Simulation summary

Formula & Space group & System & measured & Theory & Remark & E_vac − E_CBM [eV] \\
\hline
rucklidgeite (PbBi2Te4) & R-3m & sheet, 2 layers & - & rev-vdW-DF2 & - & 4.63 \\
rock-salt PbSe & Fm-3m & (001) surface, 12.2 Å film & PbSe (Fm-3m): electron affinity = 4.2 eV & HSE06@PBE & - & 3.38 \\
monoclinic In2Te2S & Cm & (010) slab, 6.4 Å slab & - & PBE & - & 4.07 \\
hexagonal CaAgAs & P6_3/mmc & (11-20) slab, 8.8 Å slab & - & r2SCAN & - & 3.54 \\
tin diselenide & - & freestanding sheet & - & r2SCAN+rVV10 & - & 5.23 \\
rhombohedral AlVC2 & R3m & (11-20) slab, 6.5 Å slab & - & PBE & - & 3.85 \\
CdZn3S4 & - & (11-20) surface slab, around 8 Å in thickness, indices relative to the ordered structure's axes, outermost S exchanged for O & - & r2SCAN & - & 3.78 \\
ZrPt2Se3Te3 & Cm & sheet, 2 layers & - & rev-vdW-DF2 & doubtful & 4.64 \\
orthorhombic YSc2In2N5 & Immm & (010) slab, 9.3 Å slab & - & PBEsol & - & 2.55 \\
monoclinic CsBSe3 & P2_1/c & (001) slab, 11.8 Å slab & - & PBEsol & - & 3.10 \\
rhombohedral lithium niobate & R3c & (11-20) slab, 5.1 Å slab & LiNbO3 (R3c): electron affinity = 1.5 eV & HSE06@PBE & - & 2.01 \\
trigonal Cu2InGaO4 & P-3m1 & (10-10) slab, 13.6 Å slab & - & PBEsol & - & 4.67 \\